First-principles data

PBE0@PBE gives Al2SeS in P-6m2 a calculated smallest direct gap of 3.784 eV.